With HSE06 ΔSCF on r²SCAN+rVV10 geometries, we obtain for a surface Hf atom (bonded to 5 O, and to Cl of the adsorbate; 1.7 Å below the adsorbate-free surface's top heavy atom) beside reacted SiMe3Cl (split into C3H9Si (on O) and Cl (on Hf)) on bare amorphous HfO2 (coverage 0.84 per nm²) (remark: its lab check passed, but had no case like this; one small patch, and a learned potential made the glass; its calibration, in a metal, may not carry over; other products may be lower; less sure for a transition metal in a compound) a Hf 4f7/2 core-level binding energy (CLBE, from the surface's pre-adsorption vacuum level, aligned to one measured peak) of 22.03 eV.